Computed values

r2SCAN predicts that LaCe2Fe3Ge9 (#42) (under biaxial strain of +1.5% in the (001) plane, other dimensions fixed) has a theoretical E_gap of 0.00 eV. r²SCAN0 gives AgAuAl2S4 (P2221) (on the lattice of AgAuGa2S4) a theoretical E_gap of 3.27 eV.